First-principles data

- hydroxylated m-ZrO2 ((-111)) with surface densities of 2.3 terminal OH, 2.3 bridging OH and 2.3 H2O per nm², reaction O-H* + SiH(NMe2)3 → O-SiH(NMe2)2* + HNMe2 (first ligand exchange), in-plane supercell area 1.33 nm²: r2SCAN+rVV10 (remark: not checked against measurements) adsorption energy before reaction (negative if bound) -0.91 eV, reaction energy (from the separated reactants to the separated products) -1.12 eV, reaction energy (from the separated reactants to the separated products, at the best site found) -1.42 eV, reaction energy (from the separated reactants to the adsorbed products, before desorption) -1.65 eV, desorption energy of the gaseous product 0.53 eV
- gaseous HfCl3(hmds), name: (bis(trimethylsilyl)amido)trichlorohafnium: binary-encounter-Bethe (BEB) theory on Hartree-Fock orbitals with an ωB97M-V threshold (remark: not checked against measurements) total electron-impact ionization cross section at 10 eV 0.0864 Å², total electron-impact ionization cross section at 12 eV 0.406 Å², total electron-impact ionization cross section at 15 eV 3.25 Å², total electron-impact ionization cross section at 20 eV 12.0 Å², total electron-impact ionization cross section at 30 eV 24.3 Å², total electron-impact ionization cross section at 50 eV 34.4 Å²